1. CaSrSi (P4/nmm): HSE calculated least direct gap 1.07 eV, calculated band gap with spin-orbit coupling 0.83 eV
2. ZnMgGeSeBrCl3 (Pm): HSE calculated least direct gap 2.90 eV, calculated band gap with spin-orbit coupling 2.80 eV
3. Y3HO3ClF (P-3m1): r2SCAN+rVV10 calculated least direct gap 2.89 eV
4. Ba2OTe (P4/nmm): HSE calculated least direct gap 2.65 eV, calculated band gap with spin-orbit coupling 2.40 eV; vs lab value: optical gap = 3.0 eV (approximate value)